Computed values

Within rev-vdW-DF2, a 2-atom Ir cluster on α-cristobalite SiO2(101) with 2.4 OSiMe3 and 2.4 OH per nm² (lowest form found, unreacted with the surface) (remark: the same calculation in r2SCAN+rVV10 missed its lab check; may include a change of the surface itself; an atom lies within the surface; rests on an intact structure that is metastable against reacting with the surface) is found to have a binding energy per atom relative to isolated adatoms (positive = bound) of 1.07 eV, a reaction energy for cluster(N) → cluster(N−1) + isolated adatom, all adsorbed of 2.14 eV, an E<sub>f</sub>/atom, referenced to the bulk metal of 4.68 eV and a binding energy per atom relative to free atoms (positive = bound) of 3.03 eV.